compound, symmetry, theory, remark, theoretical least direct gap [eV]
RbCaGaF6, F-43m, GGA-PBE, -, 6.18
Nd2LuO4Br, P4/nbm, GGA-PBE, 4f levels left out, 1.96
Hg2As2PI, C2/c, HSE, -, 1.66
NbBr4, Cc, HSE, -, 1.30